| Formula | Space group | Functional | Result |
|---|---|---|---|
| RhPdAl2 | P4/mmm | r²SCAN | real part of the dielectric constant at a wavelength of 633 nm -2.7; imaginary dielectric function ε$_2$(633 nm) 6.9 |
| MgPd5Al6 | Cmmm | r²SCAN | interband part of Im ε(ω) at a photon energy of 3 eV 11; interband part of Im ε(ω) at a photon energy of 5 eV 6.1 |